DFT results

Formula	Symmetry	Theory	Remark	Mixing enthalpy with respect to P21/m Lu2Te3 and P21/m Lu2S3 [meV atom⁻¹]
ordered Lu2Te1.5S1.5	#6	r²SCAN	doubtful: the cell and its end members may not have kept one structure	33.80